Simulation summary

Calculations on PbTe3 (space group Im-3m) with r²SCAN+rVV10 yield a main component Vzz of the EFG tensor at Pb of 0.00 ×10²¹ V/m², a main component Vzz of the EFG tensor at Te of -37.5 ×10²¹ V/m² and an asymmetry parameter η of the Te EFG tensor of 0.00.

Calculations on In3Ga2Sn4 (space group C2/c) with r²SCAN yield a N(EF) with SOC of 0.36 per eV per atom.